Computed values

1. monoclinic ZrO2, vacancy-germanium pair (V_{O}–Ge_{Zr}), charge -1, spin 1/2, on the O site with 3 Zr at a mean 2.09 Å, about C1 symmetry, nucleus: O with 1 Ge at 1.88 Å and 2 Zr at 2.05 to 2.16 Å, 1.88 Å from the atom with the most spin: HSE06 ¹⁷O A-tensor eigenvalue of smallest magnitude -12.2 MHz, intermediate-magnitude principal value of the ¹⁷O hyperfine tensor -13.5 MHz, oxygen-17 hyperfine interaction tensor eigenvalue farthest from zero -29.9 MHz, core-polarisation term of the isotropic ¹⁷O HFCC 3.55 MHz